Fm-3m K2SiF6(110) on P42/mnm SnO2(100), fit 2
functional: r2SCAN+rVV10
work of separation: 0.342 J m⁻²
shortest interatomic distance across the interface: 2.32 Å
interface dipole Δ: -1.23 eV

intermetallic YGa3 in Pm-3m
functional: r2SCAN meta-GGA
V/N: 19.1 Å3/atom

trigonal magnesium bromide (0001)/monoclinic hafnium oxide (10-1)
functional: r2SCAN+rVV10
work of separation: 0.275 J m⁻²
shortest interatomic distance across the interface: 2.94 Å
interface dipole Δ: -0.648 eV

Pmn21 Cu2ZnSiS4(010) on P-3m1 CaMg2N2(0001)
functional: r2SCAN+rVV10
work of separation: 1.05 J m⁻²
shortest interatomic distance across the interface: 2.04 Å
interface dipole Δ: 1.54 eV

skutterudite iridium triarsenide (110)/cubic cadmium sulfide (110)
functional: r2SCAN+rVV10
work of separation: 1.22 J m⁻²
shortest interatomic distance across the interface: 2.39 Å
interface dipole Δ: -0.703 eV

yttrium gallium oxide (Y4Ga2O) in I4/mmm
functional: r2SCAN meta-GGA
bulk modulus B_0: 77 GPa

cubic tetrairon nitride (100)/PbFCl-type NdSF(001)
functional: r2SCAN+rVV10
remark: this method failed a lab check: work of separation
work of separation: 1.89 J m⁻²

hexagonal vanadium aluminum carbide (0001) on an orthorhombic GeAsSe(001) substrate
functional: r2SCAN+rVV10 with HSE06 band edges
remark: this method failed a lab check: a barrier's change between two metals on one substrate
φ_Bn: 1.19 eV
φ_Bp: 1.08 eV